Calculated properties

Ga3PAsSb (P3m1), on the lattice of Al3PAsSb | DFT-PBEsol | calculated VBM–CBM gap: 0.00 eV
Y4N2STe2 (C2/m), uniaxially strained by +1.6% along [001] | hybrid DFT (HSE06) | calculated VBM–CBM gap: 1.59 eV
Pb4SSe2Te (Cmme) | DFT-PBEsol | calculated VBM–CBM gap: 0.00 eV
Cd3CaO4 (Cmmm) | B1WC | calculated VBM–CBM gap: 1.36 eV
RuSb (Pnma), (010) plane strained biaxially by +2.4%, remaining dimensions unchanged | DFT-PBEsol | calculated VBM–CBM gap: 0.00 eV [experiment: unstrained RuSb (Pnma): band gap 0 eV (a metal, no gap)]
Hg6Se5Te (P-3m1), at the lattice parameters of Sn6Se5Te | TASK | calculated VBM–CBM gap: 0.00 eV
HfRe2S3Se2Te (Cm) | PBE0 (remark: doubtful: the step to a band edge, which was taken from another method's bands, may not hold here) | calculated VBM–CBM gap: 1.53 eV
SiSSe (Ima2) | HSE06+D3 | calculated VBM–CBM gap: 3.49 eV
AuCuSb (P213) | hybrid DFT (HSE06) | calculated VBM–CBM gap: 0.00 eV
Cr4GaTe4Se4 (F-43m), at the lattice parameters of Mo4GaTe4Se4 | DFT (r2SCAN) | calculated VBM–CBM gap: 0.00 eV
Pb2MgCdSn2Se6 (C2), (010) plane strained biaxially by -1.5%, remaining dimensions unchanged | DFT-PBEsol | calculated VBM–CBM gap: 0.00 eV
Zn4HgSeTe4 (P1) | hybrid DFT (HSE06) | calculated VBM–CBM gap: 1.59 eV
ZrTaSe2Te2 (P-3m1) | OFR2 | calculated VBM–CBM gap: 0.00 eV
Pb2SnCdTe4 (R3m), ordering with R3m symmetry, 10% of pairs unlike | GW (G0W0 from r2SCAN) | calculated VBM–CBM gap: 0.25 eV
InAl4BP6 (Cm) | hybrid DFT (HSE06) | calculated VBM–CBM gap: 1.56 eV
Mg3Al2SiO8 (Cm), +0.5% biaxial strain in the (010) plane | hybrid DFT (HSE06) | calculated VBM–CBM gap: 5.30 eV
Mg2BiI (P4/mmm) | DFT (LDA) | calculated VBM–CBM gap: 0.00 eV
YGe2 (I41/amd), +1% biaxial strain in the (001) plane | hybrid DFT (HSE06) | calculated VBM–CBM gap: 0.00 eV [experiment: unstrained YGe2 (Cc (tetragonal), I41/amd): band gap 0 eV (a metal, no gap)]
Sc2CuC2 (C2/m) | TASK | calculated VBM–CBM gap: 0.00 eV
Sn2SiGeO8 (Pmma) | hybrid DFT (HSE06) | calculated VBM–CBM gap: 3.58 eV
C13H11Br2N2Sb (Cm) | hybrid DFT (HSE06) | calculated VBM–CBM gap: 3.00 eV
orthorhombic nickel germanide (Pnma), +2.4% shear deformation between [100] and [001] | PBEsol+DMFT | calculated VBM–CBM gap: 0.00 eV
Y2ScGaN4 (Pmm2), at the lattice parameters of Y2ScInN4 | HSEsol | calculated VBM–CBM gap: 1.61 eV
MnCoFe2Ni2 (P2/m) | PBEsol+SOC | calculated VBM–CBM gap: 0.00 eV
Ba2FePtO6 (Fm-3m), +1.6% (110) biaxial strain | hybrid DFT (HSE06) | calculated VBM–CBM gap: 0.00 eV
Ga2AlP3 (Cm) | PBE0@PBE | calculated VBM–CBM gap: 2.85 eV
CZTS (C2) | B3PW91 | calculated VBM–CBM gap: 1.64 eV
CsDyS2 (R-3m) | hybrid DFT (HSE06) | calculated VBM–CBM gap: 0.00 eV
La3Pt7Pd2 (R-3m) | hybrid DFT (HSE06) | calculated VBM–CBM gap: 0.00 eV
Y3Pd3CdPb2 (Amm2), at the lattice parameters of Y3Pd3Zn2Cd | DFT (r2SCAN) | calculated VBM–CBM gap: 0.00 eV
Ba2GeSe4 (P21/m), +2% biaxial strain in the (100) plane | hybrid DFT (HSE06) | calculated VBM–CBM gap: 2.52 eV
L12 TiPd3 (Pm-3m), (111) plane strained biaxially by +2.4%, remaining dimensions unchanged | hybrid DFT (HSE06) | calculated VBM–CBM gap: 0.00 eV